First-principles data

With DFT-HSE06, we obtain for the (010) facet of orthorhombic barium vanadium trisulfide (5.7 Å slab) (remark: doubtful) a VBM depth below vacuum of 4.55 eV.
With DFT-PBEsol, we obtain for ordered Mg$_{0.2}$Hg$_{0.4}$Zn$_{0.4}$Te [No. 44] an enthalpy of formation of -0.37 eV/atom.
Calculations on Bi substituting for S (4-fold site) in Li5PS4Cl2 [Amm2] (25% Bi) with DFT-r2SCAN yield a largest single-site spin moment (m$_{max}$) of 0.524 μB.
With AM05, we obtain for the (10$\bar{1}$0) facet of Ag$_5$Se [No. 189] (13.1 Å slab) (remark: doubtful: it includes the strain energy of another functional's geometry) a specific surface energy of 1.02 J m-2.
Calculations on a (100) film of La2AgSn2 (about 8 Å thick (on the ordered crystal's own axes)) with v2-sregTM yield a work function of 2.96 eV.
Calculations on TaIr$_3$Al$_2$ [No. 123] with DFT-PBEsol yield an electronic density of states near the Fermi level (within about 0.4 eV) of 0.300 states/eV per atom.
Calculations on the (010) facet of FeN$_2$ (iron pernitride) [No. 58] (4.6 Å slab) with r²SCAN+rVV10 yield an electronic density of states near the Fermi level (within about 0.2 eV) of 0.335 states/eV per atom, a spin polarization near E$_F$ of 46.64 % and a largest single-site spin moment (m$_{max}$) of 1.766 μB.
With DFT-PBEsol, we obtain for a neutral Y-on-Mg antisite (next to 4 Mg and 4 Y) in Mg2YAg [F-43m] (32-atom cell, from the pure elements) an energy of formation of 0.87 eV.